Simulation summary

- AlBAs2 (Pmm2): DFT-LDA (remark: doubtful: the gap is so narrow that the bands may be inverted) me* 0.41 m_e